Simulation summary

PBEsol run on AgPd₄(101̄1) surface (R3̄m, rhombohedral), 9.5 Å film finished: calculated bandgap = 0.00 eV
HSE06 run on RbCsAs₃ (Fmmm, orthorhombic), K replacing Cs, 1 in 6 finished: calculated largest gap near E_F = 0.894 eV, calculated occupied-unoccupied gap = 0.894 eV